## Na2FeH4 [Fmmm], spins parallel
PBEsol results
net magnetic moment: 0.14 μB/atom

## CuCoMg2O6 [R3, no. 146]
optPBE-vdW results
net magnetic moment: 0.15 μB/atom

## GaInMn2La6S14 [P3, no. 143], magnetic ordering: ferromagnetic
r²SCAN+rVV10 results
net magnetic moment: 0.42 μB/atom

## Sn3Co2Fe3 [R3m, no. 160], external pressure of 3 GPa
r2SCAN results
net magnetic moment: 0.92 μB/atom